Simulation summary

r2SCAN+SOC predicts that TaIrCu₄ (F4̄3m, No. 216) (remark: doubtful: it includes the strain energy of another functional's geometry) has a formation energy of -0.17 eV atom⁻¹. OFR2 predicts that NbRhCo₄ (F4̄3m, No. 216) (remark: doubtful: it includes the strain energy of another functional's geometry) has a formation energy of -0.15 eV atom⁻¹.